Task: estimate the r2SCAN ΔSCF result for a Hf atom (bonded to 5 O at 1.97 to 2.28 Å and 1 N at 2.28 Å; 2.3 Å into the monoclinic HfO2(010) from the electrode's outer plane) in a stack of TiN(001)/m-HfO₂(010)/TiN(001) stack (remark: atoms' shifts narrowly missed their lab check; one small model of the interface; the stack has a lower, rebuilt form; a final state screened by an electron from the metal, up to 1 eV under the poorly screened one; the oxide's binding energies are probably too high).
Answer: Fermi-referenced Hf 4f binding energy of the solid minus the vacuum-referenced value for HfF₄ gas -8.77 eV